Calculated properties

Compound & Space group & Case & Method & Remark & E_vac − E_F [eV] \\
\hline
(10-10)-oriented GaSn2Y6 surface & P-62m & 14.2 Å thick & optB88-vdW & - & 2.41 \\
(100)-oriented B2Fe2Ho surface & I4/mmm & 3.6 Å thick & PBEsol+SOC & - & 3.05 \\
Al3Ti & - & thin film exposing the (111) face, thickness ~11 Å, Pt replacing the outermost Al atoms & BEEF-vdW & - & 4.60 \\
Ta6Al7 & - & (10-11) film, about 13 Å thick, with Si for the outermost Al & DFT (r2SCAN) & - & 3.92 \\
(010)-oriented C5OZr6 surface & C2/m & 4.9 Å thick & DFT-PBEsol & - & 3.49 \\
(100)-oriented Ta10W surface & C2/m & 17.5 Å thick & HSE12s & - & 3.56 \\
HfSeTe & P-3m1 & ultrathin sheet, 3 ML & DFT (LDA) & doubtful & 5.04 \\
MoS6SnW & - & neutral missing S atom (next to 1 Mo and 2 Sn) in a sheet, 27-site supercell & hybrid DFT (HSE06) & doubtful & 5.25 \\
HfSe8TaTi2 & C2/m & ultrathin sheet, 2 ML & DFT (LDA) & - & 5.44 \\
(11-20)-oriented Al2PtSr surface & R-3m & 6.5 Å thick & MGGAC & - & 3.77 \\
Au8Pd & - & thin film exposing the (110) face, around 12 Å thick, {100} surface in the parent cubic setting, substitutional Li on the outermost Au sites & hybrid DFT (HSE06) & - & 2.82 \\
(101)-oriented AmClO surface & P4/nmm & 10.2 Å thick & DFT (r2SCAN) & doubtful & 4.34 \\
(110)-oriented HfMgPdZr surface & P4mm & 11.5 Å thick & HISS & - & 3.94 \\
Sc2CoSiGe & C2/m & (010) surface, 7.8 Å film & GAM & - & 3.80 \\
(110)-oriented AgPd2V surface & P4/mmm & 3.9 Å thick & PBEsol+SOC & - & 4.65 \\
(010)-oriented AsMo2S2 surface & P21/m & 7.9 Å thick & hybrid DFT (HSE06) & - & 4.45 \\
RhPtCu4 & P4/mmm & (110) surface, 7.7 Å film & DFT (r2SCAN) & - & 4.96 \\
(110)-oriented Al2CuNi surface & Fm-3m & 10.3 Å thick & HISS & doubtful & 4.79 \\
(100)-oriented Ag3Cu surface & P4/nmm & 5.7 Å thick & hybrid DFT (HSE06) & - & 4.10 \\
(10-10)-oriented Ca3In3PdSn2 surface & P-62m & 19.6 Å thick & rev-vdW-DF2 & - & 3.45 \\
(010)-oriented AlMg2Pt3 surface & Cmmm & 18.5 Å thick & DFT (r2SCAN) & - & 4.54 \\
(0001)-oriented Al4Co2Ir surface & R-3m & 12.9 Å thick & rev-vdW-DF2 & - & 4.64 \\
(100)-oriented LaSeSn surface & I4/mmm & 4.2 Å thick & DFT (LDA) & - & 4.74 \\
(001)-oriented AlLa3Mg surface & Cmcm & 5.4 Å thick & DFT (r2SCAN) & - & 3.11 \\
Y2BiTe & R-3m & (11-20) surface, 4.4 Å film & DFT (r2SCAN) & - & 3.28 \\
Co2PtNi2 & - & (10-11) film, about 9 Å thick (on the ordered crystal's own axes), with Pd for the outermost Co & hybrid DFT (HSE06) & doubtful & 4.67 \\
Ba6Sr8Ni & R-3 & (11-20) surface, 11.3 Å film & DFT-PBEsol & - & 2.44 \\
(110)-oriented Al4Pt2RhRu surface & P4mm & 6.5 Å thick & DFT (r2SCAN) & - & 4.82 \\
(010)-oriented AgBaF6 surface & C2/m & 11.5 Å thick & DFT (LDA) & - & 7.92 \\
(110)-oriented Cr2MnV surface & F-43m & 10.0 Å thick & WC & doubtful: the run may have ended in a false, metastable or unconverged electronic or spin state & 4.68 \\
(100)-oriented Ag5La4Pd2 surface & P2/m & 14.8 Å thick & vdW-DF-cx & - & 3.11 \\
(001)-oriented AsCoHf surface & Pnma & 10.7 Å thick & DFT-PBEsol & - & 3.90 \\